{"formula": "ScAl7N8", "sg": "No. 8", "case": "substitutional P on the N site, ordered compound, not a random alloy, Wyckoff site 2a, 4 × Al at d_avg = 1.94 Å", "xc": "DD-RSH-CAM", "P–N nearest-neighbour bond length for charge +6 [Å]": 1.68, "off-center distance of the P dopant, charge state +6 [Å]": 1.62, "P–N nearest-neighbour bond length for charge +2 [Å]": 1.84, "off-center distance of the P dopant, charge state +2 [Å]": 0.37, "P–Al nearest-neighbour bond length for charge +1 [Å]": 2.26, "off-center distance of the P dopant, charge state +1 [Å]": 0.05}
{"formula": "InAl7N8", "sg": "No. 8", "case": "substitutional P on the Al site, ordered compound, not a random alloy, Wyckoff site 2a, 4 × N at d_avg = 1.91 Å", "xc": "HSE06", "P–N nearest-neighbour bond length for charge +2 [Å]": 1.68, "off-center distance of the P dopant, charge state +2 [Å]": 0.01, "P–N nearest-neighbour bond length for charge 0 [Å]": 1.78, "off-center distance of the P dopant, charge state 0 [Å]": 0.16}